DFT results

AlGdC [Cmcm] by DFT-r2SCAN → total magnetic moment per atom 2.34 μB/atom
potassium tetrafluoroiodate [I4/mcm] by r²SCAN+rVV10 → mean atomic volume 18.4 Å³/atom
MnCaSi2O6 [C2] by r²SCAN+U → enthalpy of formation -3.01 eV atom⁻¹ [experiment: MnCaSi2O6 (clinopyroxene, C2/c): formation enthalpy = -2947.2 kJ/mol (298 K)]
NbThSe2Br6 [C2/m] by r²SCAN+rVV10 → crystallographic density Dx 5.51 g/cm^3, energy relative to the most stable decomposition products 20 meV/atom, cohesive energy per atom 4.17 eV atom⁻¹
sodium yttrium bromide [R-3] by r²SCAN+rVV10 → mean atomic volume 30.3 Å³/atom
Al4ZnLiSb5 [I-4] by DFT-r2SCAN → total magnetic moment per atom 0.00 μB/atom
TiLi2Cs2Se4 [P42/mcm] by r²SCAN+rVV10 → mean atomic volume 29.7 Å³/atom
HfTlCsO3 [P21/m] by DFT-HSE06 → computed direct band gap 3.28 eV, crystallographic density Dx 6.49 g/cm^3, energy relative to the most stable decomposition products 25 meV/atom
BiSr2Ba2Br5 [Immm] by r²SCAN+rVV10 → weight loss as bromine in the first decomposition step 5.0 %
SnMg2SiP4 [I-4] by r²SCANh → total magnetic moment per atom 0.00 μB/atom
HgBa2As2 [Cmc21] by r²SCAN+rVV10 → total magnetic moment per atom 0.00 μB/atom
AuRbAs2 [Cmce] by r²SCAN+rVV10 → computed direct band gap 0.23 eV
Ta3TiB2N2 [Pmmn] by DFT-r2SCAN → total magnetic moment per atom 0.00 μB/atom
Pt2NpSi2 [I4/mmm] by DFT-r2SCAN → maximum magnetic moment on an individual atom 3.74 μB, Js 0.00 T, Fermi-level spin polarization magnitude 0.0 %, min(E_non-FM) − EFM -54 meV per magnetic atom
Nb3Mg2F15 [P2/m] by DFT-r2SCAN → mean atomic volume 16.7 Å³/atom
copper metavanadate [P-1] by DFT-PBE → crystallographic density Dx 3.54 g/cm^3, energy relative to the most stable decomposition products -7 meV/atom, cohesive energy per atom 5.60 eV atom⁻¹